compound & symmetry & case & method & remark & γ_surf [J/m²] \\
\hline
HgMg3Te4 & R3m, no. 160 & (11-20) facet & r2SCAN+rVV10 & - & 0.42 \\
MgN2Zn2 & P-3m1, no. 164 & (0001) facet & r2SCAN+rVV10 & - & 0.94 \\
BaCd2O3 & Imm2 & (110) surface & r²SCAN & - & 0.81 \\
Ba7In3O2 & Cmmm & (100) surface & r²SCAN & - & 0.45 \\
Ti2C & Fd-3m & (111) surface & r²SCAN & - & 2.47 \\
BaCuSiTe3 & Pc & (10-2) surface & r²SCAN & - & 0.32 \\
O15Sr5Ta4 & P-3m1, no. 164 & (01-12) facet & r²SCAN & - & 1.14 \\
Pt12Si5 & I4/m & (321) surface & r²SCAN & perhaps lowered by a distortion & 1.41 \\
Hg2Mo2O7 & P-1 & (010) surface & r²SCAN & - & 0.33 \\
YMn4Ga4Al4 & I4/mmm & (111) surface & r²SCAN & - & 1.45 \\
FeSi-type OsSi & P2_13, no. 198 & (210) facet & r²SCAN & - & 2.42 \\
AlCr3Mg2S8 & R-3m, no. 166 & (11-23) facet & r²SCAN & may be polar & 0.91 \\